Computed values

When Na2RbBP2 (space group I4/mmm) is calculated with DD-RSH-CAM with spin-orbit coupling, the calculated DD-RSH-CAM E_g(min. direct) − E_g(fundamental) is 0.00 eV.

We ran DD-RSH-CAM with spin-orbit coupling on LiGeBr3 (space group Pnma) and found that its calculated DD-RSH-CAM E_g(min. direct) − E_g(fundamental) is 0.12 eV.

When La4Ti3O12 (space group R-3) is calculated with DD-RSH-CAM with spin-orbit coupling, the calculated DD-RSH-CAM E_g(min. direct) − E_g(fundamental) is 0.00 eV.

When cotunnite (lead dichloride) (space group Pnma) is calculated with DD-RSH-CAM with spin-orbit coupling, the calculated DD-RSH-CAM E_g(min. direct) − E_g(fundamental) is 0.18 eV.

We ran DD-RSH-CAM with spin-orbit coupling on MoO3·H2O (space group P21) and found that its calculated DD-RSH-CAM E_g(min. direct) − E_g(fundamental) is 0.02 eV.

We ran DD-RSH-CAM with spin-orbit coupling on InOI (space group Pmmn) and found that its calculated DD-RSH-CAM E_g(min. direct) − E_g(fundamental) is 0.13 eV.

We ran DD-RSH-CAM with spin-orbit coupling on mercury(II) iodide (space group I-42d) and found that its calculated DD-RSH-CAM E_g(min. direct) − E_g(fundamental) is 0.00 eV.

We ran DD-RSH-CAM with spin-orbit coupling on zinc-blende beryllium telluride and found that its calculated DD-RSH-CAM E_g(min. direct) − E_g(fundamental) is 1.76 eV.